Formula  Symmetry  System  Theory  Result
AuScSe₂  P3m1, no. 156  (112̄0) plane strained biaxially by +1.2%  PET-OMAD-S (machine-learned potential)  volume per atom 25 Å³/atom
Ni₂Cu₅  C2/m, no. 12  (001) plane strained biaxially by -2%  PW91  calculated E_gap 0.0 eV